The (H_i + O_N) complex in c-BN (charge +1, spin 1/2, about C3v symmetry, nucleus: B with 4 N at 1.55 to 1.59 Å, 2.68 Å from the atom with the most spin, mean of 6 alike) was studied in PBEsol on HSE06 geometries (remark: this charge is never the stable one), where its isotropic ¹¹B hyperfine coupling a equals 2.70 MHz, its axial ¹¹B hyperfine coupling b (A∥ = a + 2b) equals 1.02 MHz, its quadrupole coupling eQVzz/h of ¹¹B equals -0.27 MHz and its net spin on the atom (in its Voronoi cell) equals 0.004 electrons.